Computed values

Crystal & Symmetry & Functional & Remark & Heat of formation [eV/atom] \\
\hline
TiSi$_2$O$_6$ & C222, orthorhombic & LDA & doubtful: it includes the strain energy of another functional's geometry & -3.07 \\
Cr$_6$RuIrN$_2$ & P4/mmm, tetragonal & SevenNet-l3i5 (machine-learned potential) & - & -0.33 \\
Ge$_2$HfTiO$_6$ & Pmm2, orthorhombic & WC & doubtful: it includes the strain energy of another functional's geometry & -2.28 \\
Al4B2N3Sb3 & P3m1 & revTPSS & doubtful: it includes the strain energy of another functional's geometry & -0.19 \\
Sc$_5$YN$_6$ & C2/m, monoclinic & r²SCAN & - & -2.12 \\
Gd2Fe15Pt2B3 & R-3m & PBE+U & - & -0.14 \\
Pt3Zn3Bi2 & Pmm2 & r²SCAN & doubtful: it includes the strain energy of another functional's geometry & -0.08 \\
Ga3PAsSb & P3m1 & LDA & - & -0.23 \\
ordered Sn$_{1.5}$Si$_{3.5}$C & P3m1, trigonal & PBE & doubtful: it includes the strain energy of another functional's geometry & 0.79 \\
TiVO$_4$ & I4$_1$md, tetragonal & PBEsol & - & -2.79 \\
Ga$_2$AsBi & R3m, rhombohedral & MACE-MPA-0 (machine-learned potential) & - & -0.11 \\
InGaPAs & Cm & SevenNet-l3i5 (machine-learned potential) & - & -0.30 \\